Computed values

HSE06 + SOC gives electrons as charge carriers in sodium arsenide (Na$_{3}$As) (P6$_{3}$/mmc, #194) a thermoelectric power at room temperature and a carrier density of 1e+18 cm⁻³ of -197 uV/K and a thermoelectric power at room temperature and a carrier density of 1e+19 cm⁻³ of -66 uV/K.
HSE06 + SOC gives electrons as charge carriers in rubidium tin bromide (RbSn$_{2}$Br$_{5}$) (I4/mcm, #140) a thermoelectric power at room temperature and a carrier density of 1e+18 cm⁻³ of -482 uV/K, a thermoelectric power at room temperature and a carrier density of 1e+19 cm⁻³ of -285 uV/K, a thermoelectric power at room temperature and a carrier density of 1e+20 cm⁻³ of -98 uV/K and a thermoelectric power at room temperature and a carrier density of 1e+21 cm⁻³ of -47 uV/K.
r2SCAN + SOC gives electrons in B20 RuGe (P213) (remark: The undoped crystal's own electrons and holes change the coefficient by 10 μV/K or more up to 10²⁰ per cm³ at 300 K, up to 10²¹ at 600 K and up to 10²¹ at 900 K, and the second set's often at heavier doping and lower temperature too. Those values hang on the gap, and on giving electrons and holes the same relaxation time. HSE06 gives these bands a gap of 0.52 eV) a thermoelectric power at room temperature and a carrier density of 1e+18 cm⁻³ of -63 uV/K, a thermoelectric power at room temperature and a carrier density of 1e+19 cm⁻³ of -88 uV/K, a thermoelectric power at room temperature and a carrier density of 1e+20 cm⁻³ of -245 uV/K and a thermoelectric power at room temperature and a carrier density of 1e+21 cm⁻³ of -183 uV/K.
r2SCAN + SOC gives holes in the valence band of Al$_{2}$Si$_{2}$O$_{5}$(OH)$_{4}$ (P1, #1) (remark: The holes are so heavy that they may hop rather than move in bands, which the calculation assumes) a thermoelectric power at room temperature and a carrier density of 1e+18 cm⁻³ of 774 uV/K, a thermoelectric power at room temperature and a carrier density of 1e+19 cm⁻³ of 575 uV/K, a thermoelectric power at room temperature and a carrier density of 1e+20 cm⁻³ of 377 uV/K and a thermoelectric power at room temperature and a carrier density of 1e+21 cm⁻³ of 175 uV/K.
r2SCAN + SOC predicts that electrons as charge carriers in barium aluminum oxide (Ba$_{2}$Al$_{2}$O$_{5}$) (Imma, #74) has a thermoelectric power at room temperature and a carrier density of 1e+18 cm⁻³ of -400 uV/K, a thermoelectric power at room temperature and a carrier density of 1e+19 cm⁻³ of -210 uV/K and a thermoelectric power at room temperature and a carrier density of 1e+20 cm⁻³ of -68 uV/K.
HSE06 + SOC predicts that electrons as charge carriers in calcium copper zinc arsenide (Ca$_{3}$Cu$_{2}$Zn$_{2}$As$_{4}$) (P$\bar{3}$m1, #164) has a thermoelectric power at room temperature and a carrier density of 1e+18 cm⁻³ of -514 uV/K, a thermoelectric power at room temperature and a carrier density of 1e+19 cm⁻³ of -324 uV/K, a thermoelectric power at room temperature and a carrier density of 1e+20 cm⁻³ of -166 uV/K and a thermoelectric power at room temperature and a carrier density of 1e+21 cm⁻³ of -56 uV/K.
HSE06 + SOC predicts that electrons as charge carriers in KH$_{2}$PO$_{4}$ (P$\bar{1}$, #2) has a thermoelectric power at room temperature and a carrier density of 1e+18 cm⁻³ of -409 uV/K, a thermoelectric power at room temperature and a carrier density of 1e+19 cm⁻³ of -218 uV/K and a thermoelectric power at room temperature and a carrier density of 1e+20 cm⁻³ of -71 uV/K.
HSE06 + SOC predicts that holes in BaLa2In2S7 (Pbam) has a thermoelectric power at room temperature and a carrier density of 1e+18 cm⁻³ of 475 uV/K, a thermoelectric power at room temperature and a carrier density of 1e+19 cm⁻³ of 282 uV/K, a thermoelectric power at room temperature and a carrier density of 1e+20 cm⁻³ of 129 uV/K and a thermoelectric power at room temperature and a carrier density of 1e+21 cm⁻³ of 100 uV/K.